## MoN [No. 62], Cu in solid solution, rich limits set by the pure elements or spontaneous vacancies, ignoring other compounds
optB86b-vdW on r2SCAN geometries results
remark: the same calculation in r2SCAN missed its lab check; the perfect host can distort, which makes this less sure; this route is in doubt
equilibrium activation energy of diffusion by Mo vacancies, from its most stable site (Mo-rich): 3.56 eV
equilibrium activation energy of diffusion by Mo vacancies, from its most stable site (N-rich): 2.48 eV

## Mo2N [I41/amd], dissolved Ag, rich limits set by the pure elements or spontaneous vacancies, ignoring other compounds
r²SCAN results
remark: this method missed its lab check; the host's order may not be its lowest; the perfect host can distort, which makes this less sure; may not be converged with the cell's size; this route is in doubt
equilibrium activation energy of diffusion by Mo vacancies, from its most stable site (Mo-rich): 3.16 eV
equilibrium activation energy of diffusion by Mo vacancies, from its most stable site (N-rich): 3.14 eV

## MoSi2 [No. 139], Ag in solid solution, rich limits set by the pure elements or spontaneous vacancies, ignoring other compounds
optB86b-vdW on r2SCAN geometries results
remark: the same calculation in r2SCAN missed its lab check; may not be converged with the cell's size; this route is in doubt
equilibrium activation energy of diffusion by Mo vacancies, from its most stable site (Mo-rich): 11.34 eV
equilibrium activation energy of diffusion by Si vacancies, from its most stable site (Mo-rich): 2.51 eV
equilibrium activation energy of diffusion by Mo vacancies, from its most stable site (Si-rich): 7.99 eV
equilibrium activation energy of diffusion by Si vacancies, from its most stable site (Si-rich): 3.30 eV

## MoC [No. 187], Ru in solid solution, rich limits set by the pure elements or spontaneous vacancies, ignoring other compounds
r²SCAN results
remark: this method missed its lab check
equilibrium activation energy of diffusion by Mo vacancies, from its most stable site (Mo-rich): 9.03 eV
equilibrium activation energy of diffusion by Mo vacancies, from its most stable site (C-rich): 8.60 eV